{"formula": "Al(111) surface, no adsorbates or surface termination groups", "case": "reaction SiMe3(NMe2) → SiMe3* + NMe2* (dissociative adsorption), 1.10 nm² supercell", "xc": "r2SCAN+rVV10", "difference in zero-point energy between the transition state and the adsorbed state [eV]": -0.04, "ZPE contribution to the saddle-point energy relative to the separated reactants [eV]": -0.06, "ZPE shift of the initial-state adsorption energy (before reaction) [eV]": -0.01, "ΔE_ZPE of the product state, referenced to the separated reactants [eV]": -0.03}
{"formula": "thermal ALD of RuSi on Ru/Si-terminated CsCl-type RuSi(110) from Ru(C6H6)(chd), then SiHCl3, then H2", "case": "doses: 10 Pa for 2 s then 100 Pa for 10 s then 100 Pa for 10 s, with 5 s purges, chd: 1,3-cyclohexadiene", "xc": "a mean-field microkinetic model on RPBE//rev-vdW-DF2 (worse than guessing on published processes)", "remark": "this model missed its lab check; growth from the precursor alone may be false; the model has no sink for the precursor's carbon, so any that stays limits growth; some by-products' volatility is assumed; no growth of RuSi; that may be false, as this functional puts deposition too far uphill; not yet steady", "net Ru GPC at 400 °C [atoms/nm²]": 0.00, "net Si GPC at 400 °C [atoms/nm²]": -0.10}
{"formula": "superlattice of alternating rutile TiO2 and ZrO2 layers in the (100) orientation", "case": "repeat unit of 1 + 3 cation layers, cell fully relaxed in P2, parent rutile coordinate system", "xc": "DFT (LDA)", "remark": "the same calculation in r2SCAN+rVV10 missed its lab check; the cell is polar, so this may be a frozen ferroelectric's response; undoped rutile TiO2 comes out much too soft", "soft-mode frequency ωs in the a direction [cm-1]": 186, "frequency of the b-polarised soft phonon [cm-1]": 154, "ω_soft (E ∥ c) [cm-1]": 319, "soft-mode dielectric strength normalised to the sum over all polar phonons (E ∥ a)": 0.45, "fraction of the b-axis ionic permittivity due to the soft mode": 0.21, "soft-mode fraction of the ionic dielectric constant along c": 0.82}
{"formula": "L12 Al3Lu", "sg": "Pm-3m", "case": "r2SCAN structure", "xc": "r2SCAN + Boltzmann transport with a constant relaxation time", "remark": "this method missed its lab check on Hall coefficients for a constant mean free path", "ordinary Hall effect (OHE) coefficient at 295 K (weak field, negative for electrons) [×10⁻¹⁰ m³/C]": -2.56}